First-principles data

[DFT (PBE)] LaTiTaO6 (space group P-31c, No. 163): formation energy from the elements = -3.2 eV atom⁻¹
[DFT (r2SCAN)] BaIr2O6 (space group P-31m, No. 162): formation energy from the elements = -1.4 eV atom⁻¹
[DFT (r2SCAN)] KNa2P (space group Fm-3m, No. 225): formation energy from the elements = -0.4 eV atom⁻¹
[DFT (r2SCAN)] K2Pt (space group P6_3/mmc, No. 194): formation energy from the elements = 0.0 eV atom⁻¹
[DFT (r2SCAN)] MgRhPdSb (space group F-43m, No. 216), no spin: formation energy from the elements = -0.5 eV atom⁻¹
[DFT (r2SCAN)] YbHfTa3Ge4 (space group P-1, No. 2), no spin: formation energy from the elements = -0.6 eV atom⁻¹
[DFT (PBE)] Co2NiPdN (space group P4/mmm, No. 123): formation energy from the elements = 0.0 eV atom⁻¹
[r2SCAN+D4] COS (space group R3m, No. 160): formation energy from the elements = -0.5 eV atom⁻¹